Calculated properties

LDA gives TiNi4Au (F-43m) (under an applied pressure of 10 GPa) a density of states within about 0.2 eV of the Fermi level of 0.622 states/eV per atom.

PET-OMat-S (machine-learned potential) gives Ba3Sc2Cr2As2O5 (I4/mmm) (remark: without LO-TO splitting) a highest zone-center phonon frequency of 681 cm⁻¹.

PET-OMat-S (machine-learned potential) gives rock-salt RbH (Fm-3m) a longitudinal speed of sound in a polycrystal of 2.942 km/s, a transverse speed of sound in a polycrystal of 1.816 km/s and an elastic Debye temperature of 197.1 K.

BEEF-vdW gives Ni2B (I4/mcm) a density of states within about 0.2 eV of the Fermi level of 0.636 states/eV per atom.

PBEsol+DMFT predicts that Ni2SSe2 (R-3m) (under an applied pressure of 3 GPa) has a largest lasting moment of a d shell in the paramagnet of 0.153 μB, a largest instantaneous moment of a d shell of 1.088 μB and a mass enhancement of the quasiparticles of 1.299.

PBEsol predicts that HgFe (P4/mmm) (remark: not the ground state) has a formation energy of 0.5 eV per atom.

PET-OMat-S (machine-learned potential) predicts that Hf3Si3N8 (R3) has a shear modulus (Hill average) of 78.60 GPa, a Young's modulus (Hill average) of 203.0 GPa, an elastic constant C11 of 234.4 GPa, an elastic constant C12 of 100.4 GPa, an elastic constant C13 of 112.7 GPa and an elastic constant C33 of 377.9 GPa.

r2SCAN predicts that AlB2N2As (P3m1) has a formation energy of -0.5 eV per atom.

MACE-MPA-0 (machine-learned potential) predicts that GeZnSi2O6 (P3m1) has a lowest optical phonon at the zone centre (negative if imaginary) of 16.72 cm⁻¹.

MACE-MPA-0 (machine-learned potential) predicts that HfFeRhIn (F-43m) has a shear modulus (Hill average) of 67.66 GPa, a Young's modulus (Hill average) of 176.1 GPa, an elastic constant C11 of 199.0 GPa, an elastic constant C12 of 122.4 GPa, an elastic constant C44 of 98.96 GPa and a Poisson's ratio (Hill average) of 0.301.

r2SCAN gives Y2Ni2CGe2 (C2/m) a mean distance from the Ni site to its first shell of neighbours of 1.801 Å.

r2SCAN predicts that Ta4RhSn (I422) has a bulk modulus of 208 GPa.

MACE-MPA-0 (machine-learned potential) predicts that Ba2IrCuO6 (I4/m) (+3% biaxial strain in the (100) plane) has an energy relative to the unstrained cell of 10.54 meV/atom and a mean in-plane stress, positive in tension of 3.802 GPa.

r2SCAN+D3(BJ) gives In7GaSe5S3 (P3m1) a volume of 28 Å³ per atom.

PBEsol predicts that Ir3Au (I4/mmm) has a formation energy of 0.3 eV per atom.

WC gives Zr4RuAu (P4/mmm) a calculated band gap of 0.0 eV.